First-principles data

Q: What does r2SCAN give for ordered Hf0.75Zr0.25O2 (Pm)?
A: The mean distance from Hf to its 9 nearest neighbours is 2.266 Å and the mean distance from Zr to its 9 nearest neighbours is 2.272 Å.